DFT results

We ran HSEsol on neutral V_{As} (site 2 of 3) in Al2 As3 In3 P2 (Cm, no. 8) (30-atom supercell) (remark: doubtful) and found that its M_tot per cell is 1 μB.
When Sc_{Zr} (site 2 of 2) in C4 Mo1 Zr3 (C2/m, no. 12) (8.33% Sc doping) is calculated with SCAN, the DOS near EF (about ±0.4 eV) is 0.295 states/eV per atom.
When a neutral O vacancy in ZrO2 (P42/nmc) (24-atom cell, O-rich) is calculated with rSCAN (remark: doubtful: it includes the strain energy of another functional's geometry), the energy of formation is 6.38 eV.
When Sb_{Ge} (next to 1 Ge and 3 Si) in Ge1 Si1 (Cm, no. 8) (-1% equibiaxial strain in (10-10) ∥ cubic {211}, replacing 1 in every 27) is calculated with PBEsol, the substitution energy E_sub is 0.91 eV.
When neutral V_{S} (site 2 of 3) in a sheet of S1 Se1 Zr1 (24-atom supercell) is calculated with HSE06 (remark: doubtful: a hybrid seldom loses a moment, so this one has probably kept a false state from its start), the calculated widest gap in the density of states around EF is 1.601 eV, the calculated occupied-unoccupied gap is 0.425 eV, the M_tot per cell is 0.000 μB and the maximum site-projected spin moment is 0.000 μB.
We ran r²SCAN+rVV10 on the (0 0 1) La1 Mn1 Si2 surface (Cmcm, no. 63) (6.0 Å thick film) and found that its total magnetic moment per atom is 0.67 μ_B/atom.
We ran PBEsol on Ge1 S4 Se4 Si1 Sn2 (C2, no. 5) and found that its static dielectric constant is 10.5.
When a sheet of HfTiGe2Te8 (Cm) (1 layer) is calculated with HSE06, the ionisation energy is 5.14 eV.
Experiment gives Ni (Fm-3m) a mean surface energy of 1.82 J/m². When the (111) surface of Ni (Fm-3m) (10.0 Å film) is calculated with MACE-MPA-0 (machine-learned potential), the E_surf is 2.61 J/m^2.
We ran rSCAN on C3 Mo1 Si2 (P3m1, no. 156) (remark: doubtful: it includes the strain energy of another functional's geometry) and found that its formation enthalpy is 0.04 eV/atom.
Experimentally, SiO2 (amorphous) has an electron affinity of 0.9 eV (298 K). We ran HSE06@PBE on the (001) surface of stishovite (SiO2) (P42/mnm) (8.1 Å film) and found that its electron affinity (EA) is 3.65 eV.
We ran r²SCAN on a freestanding sheet of Al4 Ga2 S3 Se3 (remark: doubtful) and found that its electron affinity (EA) is 3.83 eV.
When the (0001) Ni3Ti-type TiPd3 surface (4.5 Å thick film) is calculated with PBE, the mean nearest-neighbour distance is 2.539 angstrom, the geometric slab thickness excluding atomic radii is 2.337 angstrom and the minimum nearest-neighbour distance is 2.539 angstrom.
We ran rigid-ion Morse (force field) on ZrSnSi2O8 (Cm) and found that its θD^el is 298.3 K.
When Ge5 Si3 (P-43m, no. 215) is calculated with HSE06, the calculated band-gap energy is 1.06 eV.
We ran vdW-DF-cx on Ta substituting for V in VCoSb (F-43m) (1 in 8) and found that its M_tot per cell is 7.997 μB and its maximum site-projected spin moment is 1.631 μB.
We ran HSE06@PBE on a (1 0 0)-oriented surface of zirconium germanate (ZrGeO4) (C2/m, no. 12) (16.9 Å thick film) and found that its ionisation energy is 8.07 eV.
We ran PBE+D3(BJ) on C1 Ge2 K2 S1 (P3m1, no. 156) and found that its DOS near EF (about ±0.2 eV) is 0.704 states/eV per atom.
When neutral V_{In} in In1 Li1 O1 (Cmmm, no. 65) (-0.8% biaxial epitaxial strain on (110) (ordered-phase indexing), 24-atom simulation cell) is calculated with LDA, the DOS near EF (about ±0.4 eV) is 0.128 states/eV per atom.
We ran PBEsol on Nb substituting for Ta in Ti2TaAl5 (P4/mmm) (1 in 4) and found that its substitution energy E_sub is -0.23 eV.
When a neutral Te interstitial in tetragonal TlInTe2 (I4/mcm) (32-atom cell, from the pure elements) is calculated with PET-MAD-S 1.6 (machine-learned potential), the energy of formation is 1.48 eV.
When the (11-20) Be1 Se2 Zn1 surface (P3m1, no. 156) (5.8 Å thick film) is calculated with PET-OMat-S (machine-learned potential), the E_surf is 0.29 J/m^2.
We ran PBE on Al7P3As4 (C2) and found that its formation enthalpy is -0.55 eV/atom.
When a freestanding sheet of Mo1 S4 Ta1 (Pm, no. 6) (1L nanosheet) is calculated with LDA, the WF is 6.20 eV.